DFT results

Cs2LiP (space group Cmcm)
functional: r2SCAN+rVV10
mean Bader basin volume (Cs): 39.0 Å³
mean Bader basin volume (Li): 4.6 Å³
mean Bader basin volume (P): 54.7 Å³

Y₂MgAu₄In (space group P4/mmm, no. 123)
functional: r²SCAN
field gradient Vzz (Mg): -0.04 ×10²¹ V/m²
field gradient Vzz (In): 1.26 ×10²¹ V/m²
field gradient's asymmetry (In): 0.00
quadrupole coupling size (In): 23.4 MHz
highest NQR line (In): 3.91 MHz

Zr2CrRh (space group P4/mmm)
functional: r²SCAN
colour CIELAB (L*): 79
colour CIELAB (a*): 4
colour CIELAB (b*): 6
colour CIELAB (C*): 8

BaAuScSe₂S (space group Cmcm, no. 63)
functional: r2SCAN shifted to the HSE06 gap
refractive index at long wavelengths: 2.76
electronic permittivity: 7.61
refractive index at 589 nm: 3.09
birefringence at long wavelengths: 0.140
birefringence at 589 nm: 0.213
onset of direct absorption at 1 per μm: 1.96 eV

Rh2SiBi (space group Pmc21)
functional: r²SCAN
interband ε2 (0.5 eV): 19
interband ε2 (0.75 eV): 25
interband ε2 (1 eV): 26
interband ε2 (1.25 eV): 26
interband ε2 (1.5 eV): 22
interband ε2 (2 eV): 22

Li2SbSe3 (space group C2/m)
functional: r²SCAN
wavelength (dip in reflectance): 540 nm
reflectance (dip in reflectance): 23 %

Mg₂NiIr₃Sn₄ (space group P-4m2, no. 115)
functional: r²SCAN
bulk modulus: 116 GPa

C₉H₁₉BN₄O₅ (space group Cc, no. 9)
functional: r2SCAN+rVV10
energy above hull: 266 meV/atom
cohesive energy: 4.40 eV/atom
density: 1.57 g/cm³

YBi₃V₄O₁₆ (space group C222, no. 21)
functional: r2SCAN shifted to the HSE06 gap
refractive index at 589 nm (along a): 2.48
refractive index at 589 nm (along b): 2.22
refractive index at 589 nm (along c): 2.23

Sr₂MnRh₄Sn₃ (space group P-4m2, no. 115)
functional: r²SCAN
shear modulus: 32.5 GPa
Young's modulus: 87.9 GPa
Poisson ratio: 0.35
density: 7.70 g/cm³
hydrostatic bulk modulus: 98.7 GPa
universal anisotropy index: 0.19

Nb₂Ru₅CuB₂ (space group P4/mbm, no. 127)
functional: r²SCAN
volume: 12.6 Å³/atom

La3NiBi (space group Pnma)
functional: r2SCAN+rVV10
electrons per atom (filled shells, La 5d): 2.2
band centre from the Fermi level (filled shells, La 5d): -1.81 eV
electrons per atom (filled shells, La 4f): 0.2
band centre from the Fermi level (filled shells, La 4f): -1.71 eV
electrons per atom (filled shells, Ni 3d): 8.7
band centre from the Fermi level (filled shells, Ni 3d): -2.45 eV

Hf₄MnZn₃ (space group P4/mmm, no. 123)
functional: r²SCAN
shear modulus: 66.0 GPa
Young's modulus: 170 GPa
Poisson ratio: 0.29
density: 11.7 g/cm³
hydrostatic bulk modulus: 135 GPa
universal anisotropy index: 0.58

Zr₅CrSb₂ (space group I4/mcm, no. 140)
functional: r2SCAN with spin–orbit coupling
magnetic anisotropy constant: -0.17 MJ/m³
magnetic anisotropy energy: -0.18 meV per magnetic atom

Ba₂RhAuN (space group P4/mmm, no. 123)
functional: r2SCAN+rVV10
states at the Fermi level per eV per atom of its element (Ba 5d): 0.46
states at the Fermi level per eV per atom of its element (Rh 4d): 0.42
states at the Fermi level per eV per atom of its element (Au 5d): 0.029
states at the Fermi level per eV per atom of its element (N 2p): 0.24

KUO₂(NO₃)₃ (space group C2/c, no. 15)
functional: r²SCAN
electrons per atom (filled shells, K 3p): 6.0
band centre from the valence band top (filled shells, K 3p): -10.52 eV
electrons per atom (filled shells, U 6d): 1.7
band centre from the valence band top (filled shells, U 6d): -3.24 eV
electrons per atom (filled shells, U 5f): 2.6
band centre from the valence band top (filled shells, U 5f): -1.29 eV